Calculated properties

scission of chemisorbed CH3NH2 into adsorbed CH3 and adsorbed NH2 on CsCl-type RuSi(110) with Ru/Si termination by optB88-vdW//rev-vdW-DF2 (remark: the same calculation in rev-vdW-DF2 missed its lab check) => intrinsic activation energy of the surface step, from the adsorbed reactant 2.35 eV, transition-state energy referenced to the vapour-phase reactant 1.19 eV
polar orthorhombic Pca2₁ HfO2 with a proton bound to O at the 180° domain wall on (100), with the tetragonal pattern reversed and the polar layers in register, charge +1, defect at (0.25, 0.25, 0.25) of the non-polar parent's cell, 4-fold O site, one defect per 51 Å² of wall, wall moving with oxygen crossing the cation plane by r²SCAN+rVV10 (remark: not checked against measurements) => domain-wall motion barrier without the defect, for the same wall area 0.097 eV